When a neutral v_O center (next to 1 Mn and 2 Pt) in a sheet of Pt3MnO8 (36-atom supercell, referenced to the pure elements) is calculated with GGA-PBEsol (remark: not the ground state), the ΔEf is 2.4 eV. When a neutral v_C center (site 3 of 3) in orthorhombic Ti3Ta5C8 (C222) (supercell size: 32 atoms) is calculated with HSE06 hybrid DFT, the N(E) within ~0.4 eV of EF is 0.239 states/eV per atom. We ran DFT-LDA on a (110)-oriented monoclinic TaInO3 surface (C2/m) (12.5 Å slab) (remark: doubtful: it includes the strain energy of another functional's geometry) and found that its surface formation energy is 0.7 J m⁻². We ran HSE06 hybrid DFT on a (110)-oriented monoclinic TiTl2Cl2Br4 surface (C2/m) (11.5 Å slab) and found that its conduction band minimum below the vacuum level is 4.6 eV.